DFT results

formula	system	method	remark	result
a regular Al-O bond near the interface of orthorhombic Hf0.5Zr0.5O2(100) on amorphous Al2O3	1.1 Å into the amorphous Al2O3 from interface 1, total charge 0, reaction: Al-O + H2 → Al-H + H-O	HSE06	one path at one site in one model; not checked against measurements	E_IS − E(site⁰) − E(H2, gas) 1.96 eV; saddle-point energy relative to the neutral site and H2 at infinite separation 2.55 eV; E_FS − E(site⁰) − E(H2, gas) 2.11 eV
H2O on bare alpha-MoO3(010)	undissociated, 0.77 molecules/nm²	r2SCAN+rVV10	-	adsorbate binding energy E_b (more negative = stronger binding) -0.37 eV
amorphous InZnO_x (In/Zn = 1/1)	O atom (bonded to 4 Zn; 3.35 Å from the defect) at an O vacancy holding one H (charge +1; as H on metal; the missing O was bonded to 3 In and 1 Zn; nearest metals Zn at 1.9 Å, In at 2.2 Å, In at 2.6 Å, In at 2.7 Å and Zn at 2.7 Å)	LAK on r2SCAN geometries	such values missed their lab check; a learned potential made the glass; the sign means little, as η is near 1	nuclear quadrupole coupling constant C_Q of ¹⁷O 2.19 MHz
bare Ru(0001) surface	reaction Ru(chd)(CO)3 → C9H7O3Ru* + H* (by C-H scission; Ru(chd)(CO)3 = tricarbonyl(1,3-cyclohexadiene)ruthenium) at a full inhibitor layer of bis(dimethylamino)dimethylsilane (bound by SiMe2(NMe2)2 → SiC6H17N2* + ½ H2; 1.9 per nm²), 10 Pa gas pressure, 1.57 nm² cell	transition-state theory on rev-vdW-DF2//r2SCAN+rVV10	not checked against measurements; an unconfirmed saddle; no path to this product was searched; the inhibitors move aside, over an unknown barrier; with estimated vibrations	log10 of the net rate per site in s⁻¹ at 150 °C, ignoring competing reactions -10.8; log10 of the net rate per site in s⁻¹ at 250 °C, ignoring competing reactions -9.5; log10 of the net rate per site in s⁻¹ at 350 °C, ignoring competing reactions -8.6
Al(C2H5)3* + Ti(CH3)Cl3* ⟶ Al(C2H5)3Cl* + Ti(CH3)Cl2* step at the Al-terminated γ-TiAl (110) slab	-	rev-vdW-DF2	this method missed its lab check; the saddle is only one stage's, and another may be higher; DFT didn't follow the whole path	activation barrier with respect to the separately adsorbed reactants 0.76 eV
F/TiN(100) with 2.8 F atoms nm⁻² adsorbed on the originally clean surface	0.71 nm² supercell	r2SCAN+rVV10	-	number of cleaved back bonds in the supercell 0.0
GaSb	molybdenum interstitial	DD-RSH-CAM	a lower state may be missing; this method missed its lab check	lowest charge state that is stable 0.00 e
H in place of one Al atom 2.1 Å below the Al/Ni-terminated NiAl(110) surface	H sits at the side of the vacancy, whose formation is included	rev-vdW-DF2	this method missed its lab check on pure metals	substitution energy (H taken from gaseous ½ H2, Al returned to solid Al) 2.52 eV; segregation energy ΔE_seg referenced to a like site 4.2 Å beneath the surface (negative values favour this site) -0.05 eV
I41/amd TiO2 (anatase) as a freestanding (110) slab 18 cation layers thick	before adsorption	r2SCAN+rVV10	not checked against measurements	cation Bader charge averaged over cation layer 7 on both sides (layer 1 = outermost) 2.36 e; cation Bader charge averaged over cation layer 8 on both sides (layer 1 = outermost) 2.36 e; cation Bader charge averaged over cation layer 9 on both sides (layer 1 = outermost) 2.36 e
AlN, layered hexagonal, buckling suppressed by constraint, cation-site dopants Ca (16.7%) and Ta (8.33%)	unstressed, disorder represented by a single Al36Ca8Ta4N48 quasirandom cell	PBEsol	not checked against measurements	energy above the wurtzite phase 159.9 meV per formula unit
monoclinic ZrO2	mercury at the zirconium position, spin state with total moment 0 μB for defect charge +2 and 1 μB for defect charge +1	DD-r2SCAN + one-dimensional multiphonon theory with HSE06 coupling	the host also self-traps holes; such values missed their lab check badly, and real capture can be far faster	direct non-radiative multiphonon capture cross-section for holes at 300 K, defect initially in charge state +1 1.5e-17 cm²
gas-phase dissociation AlMe2(tBu) → AlMe(tBu) + CH3	-	ωB97M-V//ωB97X-D3(BJ)	not checked against measurements	BDE(0 K) 3.61 eV
rutile TiO2 with 2 B for Ti and 1 O vacancy in 8 formula units	lowest arrangement found, stress-free, space group P1, the ideal rutile cell's axes a ≤ b	PBEsol	not checked against measurements; the rutile cell is probably only metastable	length of lattice vector a 4.599 Å; lattice parameter b 4.675 Å; cell length c 2.922 Å; V_f.u. 31.41 Å³; largest cell-angle deviation Δθ_max from 90° 0.8 deg
SiH2N(C(CH3)(NCH(CH3)2))(CH(CH3)2) adsorbed on the Co(0001) surface	-	rev-vdW-DF2	-	longest Si-H bond length in the adsorbate 1.70 Å
amorphous HfO2 between TiN(001) electrodes with 5.2 more O per nm²	Cl on N's site (in the electrode's outer plane; nearest its centre are Cl at 0.0 Å, Ti at 2.4 Å and Ti at 2.4 Å) in a stack	PBEsol on r2SCAN geometries	atoms' shifts narrowly missed their lab check; one small model of the interface; the stack has a lower, rebuilt form; includes a wider rearrangement of the stack; atoms move off their sites	initial-state Ti 2p BE shift due to the defect for the atom with the lower of 2 distinct values 2.4 Å from its center -0.12 eV; initial-state ΔBE(Ti 2p) due to the defect (single atom, higher ΔBE of 2 site types 2.4 Å from defect center) 0.11 eV; initial-state Ti 2p BE shift due to the defect for the atom with the lower of 2 distinct values 2.5 Å from its center -0.16 eV; initial-state ΔBE(Ti 2p) due to the defect (single atom, higher ΔBE of 2 site types 2.5 Å from defect center) -0.05 eV; initial-state O 1s BE shift due to the defect for the atom with the 3rd highest of 3 distinct values 2.8 Å from its center 0.19 eV; defect-induced chemical shift of the oxygen 1s binding energy (initial state, one atom, 2nd highest value among 3 environments at 2.8 Å from the defect centre) 0.29 eV
aqueous [Ce(H2PO4)(OH)(H2O)6]²⁺	dodecahedral, singlet, ligand bound by 1 phosphoryl O, protonated at phosphoryl O ×2; ligand, in any protonation state: phosphate	ωB97M-V/SMD//B3LYP-D4 with no outer waters	-	intrinsic atomic orbital partial charge on cerium 1.46 e; net charge on the H2PO4 ligand from IAO population analysis -0.55 e; IAO fragment charge of the hydroxido ligand -0.16 e; mean IAO charge of the aqua ligands 0.21 e; net atomic charge of the most positive H from IAO population analysis 0.442 e